Calculations on Hf2S3Se (Cm) with rVV10 yield a formation energy per atom of -1.20 eV per atom.